DFT (PBEsol) run on HfSn2SiO8 [Cmm2] (remark: without LO-TO splitting) finished: highest optical phonon frequency at Γ = 805 cm^-1
PET-OMat-S (machine-learned potential) run on ScTiInC [P-6m2] finished: formation energy = -0.63 eV atom⁻¹